Computed values

polar orthorhombic HfO$_2$ (space group No. 29), Sc at the Hf position neighboring Zr at the Hf position, charge state 0, total spin 1/2, approximate point group C1
functional: HSE06 hybrid DFT
remark: the electron may be partly the host's own
net spin on all the Hf atoms: -0.03 electrons
net spin on all the O atoms: 1.04 electrons
net spin on all the Sc atoms: -0.01 electrons
net spin on all the Zr atoms: 0.00 electrons

HfZrO$_4$ (space group No. 7), La at the Hf position neighboring La at the Zr position, polar orthorhombic polymorph, (001) planes occupied alternately by hafnium and zirconium, defect with net charge -1, electron spin 1/2 and symmetry close to C1
functional: DD-PBE0 on HSE06 geometries
remark: this charge is never the stable one; the defect's images may have set the spin's place
net spin on all the Hf atoms: -0.02 electrons
net spin on all the La atoms: 0.01 electrons
net spin on all the O atoms: 1.03 electrons
net spin on all the Zr atoms: -0.01 electrons